Calculated properties

SrMnTeO6 [P312], (11-20)-oriented surface, 5.1 Å slab
functional: PBEsol
net magnetization: 0.3 μB per atom

intermetallic MgSc3Fe2 [P4/mmm], (110)-oriented surface, 11.0 Å slab
functional: LDA
remark: doubtful: the result may owe much to the strain of another method's geometry
net magnetization: 0.4 μB per atom

scandium cobalt antimonide ScCo4Sb2 [P4_2/mnm]
functional: LDA
net magnetization: 0.5 μB per atom

iron palladium platinum boride Fe4PdPtB4 [P4/m]
functional: revTPSS
net magnetization: 0.9 μB per atom

MnFePtNi3 [P4mm], (110) surface, 7.4 Å film
functional: HSE06
net magnetization: 1.7 μB per atom

calcium cobalt antimonide CaCo2Sb2 [I4/mmm], (100)-oriented surface, 8.5 Å slab
functional: optPBE-vdW
net magnetization: 0.5 μB per atom

manganese gallium silicide Mn2Ga2Si, (0001) slab, ~10 Å thick, indexed on the ordered crystal's axes, outermost Ga replaced by In
functional: PBEsol
net magnetization: 0.8 μB per atom

titanium vanadium oxide TiVO4 [P2_1/m], (010)-oriented surface, 9.2 Å slab
functional: HISS
net magnetization: 0.2 μB per atom

intermetallic Fe2Al, (0001) slab, ~10 Å slab cut parallel to {111} of the cubic parent structure, with Co occupying the outermost Fe sites
functional: r2SCAN
net magnetization: 1.5 μB per atom

intermetallic Nb5WMn4 [P4/mmm], (110)-oriented surface, 8.7 Å slab
functional: r2SCAN
remark: doubtful
net magnetization: 0.6 μB per atom

rhodium manganese selenide RhMn3Se8 [P-3m1]
functional: rVV10
net magnetization: 0.7 μB per atom

intermetallic FeCoNi3 [R3m], (11-20)-oriented surface, 4.9 Å slab
functional: LDA
net magnetization: 1.3 μB per atom

intermetallic MnAu6CdAg [Cm]
functional: LDA
net magnetization: 0.5 μB per atom

RuNi [P3m1], (11-20) surface, 3.9 Å film
functional: r2SCAN
net magnetization: 0.8 μB per atom

NaCrSe2 [R3m], (11-20) surface, 5.6 Å film
functional: r2SCAN
net magnetization: 0.8 μB per atom

intermetallic IrCoAl2 [P4/mmm]
functional: BEEF-vdW
net magnetization: 0.1 μB per atom

intermetallic CoPd2Ni5 [Immm], (001)-oriented surface, 7.5 Å slab
functional: BEEF-vdW
net magnetization: 0.7 μB per atom

O3-sodium cobalt oxide, (11-20)-oriented surface, 5.8 Å slab
functional: LDA+U
net magnetization: 1.0 μB per atom

VSn2 [P6422], (0001) surface, 4.9 Å film
functional: HSE06
net magnetization: 1.2 μB per atom

CuMnO2F2 [Cmmm]
functional: HSE06
net magnetization: 0.7 μB per atom

La2Mn2O3Se2 [I4/mmm], (100)-oriented surface, 8.1 Å slab
functional: HSE06
remark: not the ground state
net magnetization: 1.0 μB per atom

intermetallic NbCo8 [Immm]
functional: r2SCAN
net magnetization: 1.3 μB per atom

intermetallic Fe5Pt2Pd2Ni [P4mm], (110)-oriented surface, 3.7 Å slab
functional: PBEsol
net magnetization: 1.8 μB per atom

potassium copper vanadium selenide K2CuVSe4 [Fddd], (100)-oriented surface, 6.9 Å slab
functional: HSE06
remark: doubtful: the run may have ended in a false, metastable or unconverged electronic or spin state
net magnetization: 0.1 μB per atom